Simulation summary

Y$_{2}$PtTe, thin (11$\bar{2}$0)-oriented layer, about 10 Å thick (on the ordered crystal's own axes); HSEsol+SOC; density of states N(E) averaged over approximately E$_{F}$ ± 0.2 eV 0.422 states/eV per atom
SrZrPdTe$_{3}$(010) slab (space group P2$_{1}$/m), 6.2 Å film; LDA (remark: doubtful: it includes the strain energy of another functional's geometry); γ$_{surf}$ 0.8 J m-2